Simulation summary

Compound, System, Method, Remark, Segregation energy from the same defect in bulk CoSi2 (negative if bound) [eV]
diffusion of the Si self-interstitial along the coincidence interface of Si-terminated CoSi2(111) with N-terminated WC-type TaN(0001), "matched at 7:12 surface cells, rotated by 10.9°, TaN strained by -2.2% and -2.2%", DFT (r2SCAN), "this method missed its lab check; an idealized interface; the defect's lowest form includes an antisite, and might come apart; a lower structure may exist; the clean interface may be only metastable", -2.11
diffusion of the Co self-interstitial along the coincidence interface of Si-terminated CoSi2(111) with Si-terminated 3C-SiC(111), "9:13 coincidence cell, rotation angle 13.9°, SiC strained by 1.5% and 1.5%", DFT (PBEsol), the same calculation in r2SCAN missed its lab check; an idealized interface; not relaxed in its magnetic state, 0.21